Calculated properties

InK2CsCl6 in R3, -2% equibiaxial strain in (0001) | DFT-r2SCAN | a-axis lattice constant: 7.563 Å | unit-cell edge length c: 20.68 Å | ρ_calc: 2.619 g/cc | mean nearest-neighbour (NN) spacing: 2.726 Å | shortest center-to-vertex distance in the K coordination polyhedron: 3.023 Å | longest K bond length in the first coordination shell: 3.218 Å
ZrLi2KCsSe4 in P2 | DFT-r2SCAN | a-axis lattice constant: 6.338 Å | b-axis lattice constant: 6.304 Å | unit-cell edge length c: 7.521 Å | ρ_calc: 3.527 g/cc | mean nearest-neighbour (NN) spacing: 2.793 Å | β angle of the conventional unit cell: 111.7 degrees